{"formula": "antiparallel bilayer of GaSe-type AlTe in AbbA CbbC stacking", "case": "stacking order: bottom → top, anions: uppercase", "xc": "LDA", "remark": "not checked against measurements", "energy relative to AbbA BaaB stacking [meV per unit cell]": 2.97, "interlayer spacing between the facing atomic planes [Å]": 3.329, "interlayer shear mode of rigid layers [cm-1]": 14.6, "interlayer breathing mode of rigid layers [cm-1]": 23.4}
{"formula": "bilayer of GaSe-type Ga2SSe (Se-Ga-Ga-S from the bottom) on GaSe midway between AbbA BaaB and AbbA CbbC stacking", "case": "stacking listed bottom to top, anions in uppercase, layers strained to a common in-plane lattice constant", "xc": "HSE06-D3(BJ) on r2SCAN+rVV10 geometries", "remark": "not checked against measurements; sensitive to the layer spacing, which this method didn't relax", "energy relative to AbbA BaaB stacking [meV per unit cell]": 18.33}
{"formula": "a bilayer of GaSe-type GaInS2 (S-Ga-In-S from the bottom) on GaSe midway between AbbA BaaB and AbbA CbbC stacking", "case": "sites lettered from the bottom, anions in capitals, strained to a common lattice", "xc": "HSE06-D3(BJ) on r2SCAN+rVV10 geometries", "remark": "not checked against measurements; sensitive to the layer spacing, which this method didn't relax", "energy relative to AbbA BaaB stacking [meV per unit cell]": 19.36}
{"formula": "bilayer of GaSe-type GaInTe2 (Te-Ga-In-Te from the bottom) on GaSe-type GaInTe2 (Te-In-Ga-Te from the bottom) in AbbA CbbC stacking", "case": "stacking order: bottom → top, anions: uppercase", "xc": "optB86b-vdW", "remark": "not checked against measurements; sensitive to the choice of valence shells", "energy relative to AbbA BaaB stacking [meV per unit cell]": -13.51, "interlayer spacing between the facing atomic planes [Å]": 3.228}